Calculated properties

At the PBEsol level, Zr₆GaAl [P-6m2, no. 187] shows a density of electronic states g(E) within roughly 0.2 eV on either side of the Fermi level of 0.836 states/eV per atom.
At the mBEEF level, CaLa₂Zn₆ [P6/mmm, no. 191] (-1.5% uniaxial strain along [0001]) shows a density of electronic states g(E) within roughly 0.2 eV on either side of the Fermi level of 0.688 states/eV per atom.
At the vdW-DF-cx level, PtAs2O2 [R-3m] (remark: doubtful) shows a density of electronic states g(E) within roughly 0.2 eV on either side of the Fermi level of 0.312 states/eV per atom.
At the MS-PBEl level, RuNi₂Al₃ [P-3m1, no. 164] (+0.75% biaxial strain in the (11-20) plane) shows a density of electronic states g(E) within roughly 0.2 eV on either side of the Fermi level of 0.513 states/eV per atom.
At the r2SCAN level, Pd₂Pt₂Si [Cmmm, no. 65] shows a density of electronic states g(E) within roughly 0.2 eV on either side of the Fermi level of 0.483 states/eV per atom.
According to PBEsol, rocksalt GaTe (+0.5% uniaxial strain along [110]) has a density of electronic states g(E) within roughly 0.2 eV on either side of the Fermi level of 0.386 states/eV per atom, an average Fermi velocity of 11.77 10⁵ m/s, a total energy per atom referenced to zero strain of 0.055 meV/atom and a uniaxial stress (+ tensile, − compressive) of 0.232 GPa.
According to vdW-DF2, AlBiTe [Cmc2₁, no. 36] has a density of electronic states g(E) within roughly 0.2 eV on either side of the Fermi level of 0.221 states/eV per atom.
At the LDA level, Ir₃Pd₂Cu [P-3m1, no. 164] (at 3 GPa) shows a density of electronic states g(E) within roughly 0.2 eV on either side of the Fermi level of 1.370 states/eV per atom.
At the HSE06 level, Au₂AgPd₂Zn₂ [C2/m, no. 12] (on the lattice of Au2AgCu2Zn2) shows a density of electronic states g(E) within roughly 0.2 eV on either side of the Fermi level of 0.267 states/eV per atom.
At the r2SCAN level, Sr2HfNbO6 [P4/mmm] shows a density of electronic states g(E) within roughly 0.2 eV on either side of the Fermi level of 0.247 states/eV per atom.
At the rev-vdW-DF2 level, ZrMoS₂Te₂ [P-6m2, no. 187] (on the lattice of TiMoS2Te2) shows a density of electronic states g(E) within roughly 0.2 eV on either side of the Fermi level of 0.585 states/eV per atom.
According to TASK, Mn₃P₄ [Immm, no. 71] has a density of electronic states g(E) within roughly 0.2 eV on either side of the Fermi level of 0.531 states/eV per atom, a degree of spin polarisation around EF of -27.39 % and a highest spin magnetic moment among all atomic sites of 4.125 Bohr magnetons.
At the r2SCAN level, Sc₂TaCo [Imm2, no. 44] (-1% biaxial strain in the (010) plane) shows a density of electronic states g(E) within roughly 0.2 eV on either side of the Fermi level of 0.736 states/eV per atom, an average Fermi velocity of 2.974 10⁵ m/s, a total energy per atom referenced to zero strain of 2.859 meV/atom and a half-trace of the in-plane stress tensor (compression negative) of -2.534 GPa.
According to WC, Mg₂Hg₂S₃Te [Pmmm, no. 47] has a density of electronic states g(E) within roughly 0.2 eV on either side of the Fermi level of 0.186 states/eV per atom.
At the BEEF-vdW level, TaW₂Rh [Fm-3m, no. 225] shows a density of electronic states g(E) within roughly 0.2 eV on either side of the Fermi level of 1.444 states/eV per atom and an average Fermi velocity of 2.529 10⁵ m/s.
According to SCAN, V₂S₃ [R-3c, no. 167] (remark: doubtful: the average over energy may be far from the value at the Fermi level itself, and can even change the other way) has a density of electronic states g(E) within roughly 0.2 eV on either side of the Fermi level of 0.592 states/eV per atom.